DFT results

formula; system; functional; remark; result
otherwise H-covered Si(111); reaction F* + H* → HF(g) (recombinative desorption) at two neighbouring top atoms (Si-F and Ge-H), 1.15 nm² cell; r2SCAN+rVV10; a state with two lone dangling bonds may have a lower, spin-polarized form; zero-point energy correction to the reaction energy to the separated products -0.03 eV
β-Si₃N₄(0001) slab capped with 6.0 NH₂/nm² and 6.0 NH/nm²; "etch step (*N)2(*NH)SnF + HCl(g) → (*N)2SnClF···*NH2 (HCl adding across the Sn-N back bond (to *NH); Sn in place of the reacting Si atom), in-plane cell area of 1.50 nm²"; r2SCAN+rVV10; -; zero-point energy difference, product minus isolated reactants 0.18 eV
Si(100)(2×1) with two Cl atoms per dimer (one on each Si); "etch step (*O)2(*SiCl)SiCl → the surface without it + SiCl2(g) (SiCl2 leaving, with its neighbour's Cl; O inserted in two of its back bonds), in-plane cell area of 1.18 nm²"; r2SCAN+rVV10; "for the first to leave a perfect terrace; other bonds change too"; zero-point correction to the reaction energy to the separated products -0.12 eV